Simulation summary

Calculations on BiSbF [C2/m, monoclinic] with r²SCAN+rVV10 yield a magnetic moment of 0.0 μB per atom.

Calculations on Zr2CO2 [R-3m, rhombohedral] with r²SCAN+rVV10 yield a magnetic moment of 0.0 μB per atom.

With r2SCAN meta-GGA, we obtain for TiGe2N4 [R-3, rhombohedral] a magnetic moment of 0.0 μB per atom.

Calculations on AuBiCeSrO6 [Pm, monoclinic] with r2SCAN meta-GGA yield a magnetic moment of 0.0 μB per atom.

Calculations on WLiN2 [P63/mmc, hexagonal] with r2SCAN meta-GGA (remark: the magnetic order is undecided) yield a magnetic moment of 0.1 μB per atom.

Calculations on rock-salt MgPo with r²SCAN+rVV10 yield a magnetic moment of 0.0 μB per atom.

With r2SCAN meta-GGA, we obtain for CaCoSi [P4/nmm] a magnetic moment of 0.0 μB per atom.

Calculations on Mo2O3 [R-3c, rhombohedral] with HSE06 hybrid DFT yield a magnetic moment of 0.0 μB per atom.

Calculations on Cu2PSe4F [I4/mmm, tetragonal] with r²SCAN+rVV10 yield a magnetic moment of 0.0 μB per atom.

With r2SCAN meta-GGA, we obtain for Pa2CuC2 [I4/mmm] a magnetic moment of 0.0 μB per atom.

With r2SCAN meta-GGA, we obtain for LiSi2N3 [Cc, monoclinic] a magnetic moment of 0.0 μB per atom.

With r²SCAN+rVV10, we obtain for SnHf2O6 [P21/c, monoclinic] a magnetic moment of 0.0 μB per atom.

With r2SCAN meta-GGA, we obtain for Zn5Rh6Hf [Cmmm, orthorhombic] a magnetic moment of 0.0 μB per atom.

Calculations on ThPt2O4 [I41/a, tetragonal] with r2SCAN meta-GGA yield a magnetic moment of 0.0 μB per atom.

With r²SCAN+U, we obtain for FeCs3I3Br2F [P1, triclinic] (remark: the magnetic order is undecided) a magnetic moment of 0.4 μB per atom.

With r²SCAN+rVV10, we obtain for CrIn2Te6 [P-1, triclinic] a magnetic moment of 0.0 μB per atom.

Calculations on SiTe2Se2 [P1, triclinic] with r²SCAN+rVV10 yield a magnetic moment of 0.0 μB per atom.

Calculations on MnCoF6 [P-1, triclinic] with r²SCAN+U yield a magnetic moment of 0.0 μB per atom.

With r2SCAN meta-GGA, we obtain for Pd4CoB [C2/m, monoclinic] a magnetic moment of 0.0 μB per atom.

Calculations on WMo3N6 [P-31m] with r2SCAN meta-GGA yield a magnetic moment of 0.0 μB per atom.

Calculations on Cd4Hg2Tl2Te7 [Cm, monoclinic] with r²SCAN+rVV10 yield a magnetic moment of 0.0 μB per atom.

Calculations on IrBa3O5 [Immm, orthorhombic] with r2SCAN meta-GGA yield a magnetic moment of 0.0 μB per atom.

Calculations on Y2Sr3Si3 [Pc, monoclinic] with r2SCAN meta-GGA (remark: the magnetic order is undecided) yield a magnetic moment of 0.1 μB per atom.

Calculations on NbSnO3F [P21/c, monoclinic] with HSE06 hybrid DFT yield a magnetic moment of 0.0 μB per atom.

Calculations on Ti2VRu6SnGe2 [I4/mmm] with DFT (PBEsol) (remark: the magnetic order is undecided) yield a magnetic moment of 0.0 μB per atom.

With r2SCAN meta-GGA, we obtain for AlBeNi2As [P3m1, trigonal] a magnetic moment of 0.0 μB per atom.

Calculations on Fe2Al [P-3m1] with r²SCAN+rVV10 yield a magnetic moment of 1.6 μB per atom.

With r2SCAN meta-GGA, we obtain for ScLaSr3N4 [P-1, triclinic] a magnetic moment of 0.0 μB per atom.

With r2SCAN meta-GGA, we obtain for InSi [P-43n, cubic] a magnetic moment of 0.0 μB per atom.

With r2SCAN meta-GGA, we obtain for CaFeN2 [I-42d] a magnetic moment of 0.0 μB per atom.

With r2SCAN meta-GGA, we obtain for ScBiO4 [P2/c, monoclinic] a magnetic moment of 0.0 μB per atom.

Calculations on Be2Al6O11 [P-1] with r2SCAN meta-GGA yield a magnetic moment of 0.0 μB per atom.